DFT results

Q: What does r2SCAN give for ReMoS4 (P-6m2)?
A: The magnetization M is 0.1 μ_B/atom.